First-principles data

β-trisilicon tetranitride (P63/m, no. 176) by GGA-PBEsol => calculated widest band gap in the vicinity of the Fermi level 4.225 eV, calculated HOMO-LUMO gap 4.225 eV; vs expt.: Si3N4 (amorphous): band gap 5.0 eV (stoichiometric)
monoclinic hafnium(IV) oxide (P21/c, no. 14), (0 1 0) surface plane, 7.7 Å thick by LAK => E_vac − E_VBM 4.02 eV
ordered Ge1.5Si1.5N4 (Pm, no. 6), V_Si[0] (site 2 of 3), supercell size: 42 atoms, reference: pure elements by PET-OMat-S+D3(BJ) (machine-learned potential) => formation energy E_f 11.48 eV
Ge2CO2 (I-4m2, no. 119), nanosheet, 2 ML by SCAN (remark: doubtful) => hole conductivity effective mass (directional harmonic mean) 0.553 m₀
wurtzite indium monoantimonide, (11-20) surface plane, 7.0 Å thick by GGA-PBE => avg. NN distance rNN 2.848 Å, separation of the film's two opposite outermost atomic planes 5.183 Å, minimum distance between any two atoms 2.829 Å
Y4P2Se3 (P-43m, no. 215) by GGA-PBE => unit-cell edge length a 6.614 Å, theoretical density 3.757 g/cm3, avg. NN distance rNN 2.754 Å, mean nearest-neighbour (NN) distance of selenium for a coordination number of 4 2.803 Å
PtCuAl4 (P4/mmm, no. 123) by GGA-PBE => DOS near EF (about ±0.4 eV) 0.344 states/eV per atom
ordered AlAs0.75Sb0.25 (Amm2, no. 38), V_Al[0] (next to 4 As), 32-atom supercell by GGA-PBE => mean outward NN displacement Δr around the defect -0.103 Å, largest host-atom relaxation distance 0.117 Å